1. PtCuAl (P3m1): EAM (force field) (remark: doubtful: it relaxed to a cell whose proportions differ from the given one's by over 8%) elastic constant C44 39.19 GPa, Poisson's ratio (Hill average) 0.359, longitudinal speed of sound in a polycrystal 4.299 km/s, transverse speed of sound in a polycrystal 2.017 km/s, elastic Debye temperature 280.6 K
2. TaIrO$_{4}$ (P2$_{1}$/c), at 20 GPa: r2SCAN calculated smallest direct gap 1.077 eV